* KNa2FeO3 (space group Pnma): r²SCAN+U m_e* (DOS) 0.71 m₀, effective DOS N_c (T = 300 K) 1.5e+19 cm⁻³, energy separation to the next conduction band of the same spin 0.08 eV, hole effective mass 9.1 m₀, valence-band density-of-states effective mass 12 m₀, N_V (300 K) 1e+21 cm⁻³
* Bi5V2O12 (space group C2): r²SCAN+U m_e* (DOS) 13 m₀, effective DOS N_c (T = 300 K) 1.1e+21 cm⁻³, energy separation to the next conduction band of the same spin 0.00 eV, hole effective mass 6.5 m₀, valence-band density-of-states effective mass 8.2 m₀, N_V (300 K) 5.8e+20 cm⁻³
* Na2Cd(SO4)2·4H2O (space group P21/c): r2SCAN meta-GGA m_e* (DOS) 0.58 m₀, effective DOS N_c (T = 300 K) 1.1e+19 cm⁻³, ΔE to next CB 0.93 eV, hole effective mass 17 m₀, valence-band density-of-states effective mass 18 m₀, N_V (300 K) 1.9e+21 cm⁻³
* C17H13N3O2S (space group P-1): r²SCAN+rVV10 m_e* (DOS) 5.1 m₀, effective DOS N_c (T = 300 K) 2.9e+20 cm⁻³, ΔE to next CB 0.03 eV, hole effective mass 11 m₀, valence-band density-of-states effective mass 9.7 m₀, N_V (300 K) 7.6e+20 cm⁻³
* Rb3Ac2UTe6 (space group C2/m): r²SCAN+rVV10 m_e* (DOS) 0.76 m₀, effective DOS N_c (T = 300 K) 1.6e+19 cm⁻³, energy separation to the next conduction band of the same spin 0.19 eV, spin splitting between the conduction band edges 0.14 eV, hole effective mass 25 m₀, valence-band density-of-states effective mass 13 m₀
* NaCaMgFeSi4O12 (space group C2): r²SCAN+U m_e* (DOS) 29 m₀, effective DOS N_c (T = 300 K) 3.8e+21 cm⁻³, energy separation to the next conduction band of the same spin 0.01 eV, hole effective mass 4.1 m₀, valence-band density-of-states effective mass 3.6 m₀, N_V (300 K) 1.7e+20 cm⁻³
* C6H7Br2N (space group P21/c): r²SCAN+rVV10 m_e* (DOS) 12 m₀, effective DOS N_c (T = 300 K) 1.1e+21 cm⁻³, ΔE to next CB 0.00 eV, hole effective mass 15 m₀, valence-band density-of-states effective mass 14 m₀, N_V (300 K) 1.3e+21 cm⁻³
* Pd2N2F3 (space group C2/m): r²SCAN+rVV10 m_e* (DOS) 3.6 m₀, effective DOS N_c (T = 300 K) 1.7e+20 cm⁻³, energy separation to the next conduction band of the same spin 0.44 eV, hole effective mass 1.8 m₀, valence-band density-of-states effective mass 6.2 m₀, N_V (300 K) 3.9e+20 cm⁻³